Simulation summary

1. O vacancy in a-InGaZnO₄, S4 (168-atom structural model): r2SCAN (remark: a learned potential made the glass; not checked against measurements; the RPA puts such levels lower in energy) EC − ε(+2/0) with each charge state at its lowest-energy site -0.43 eV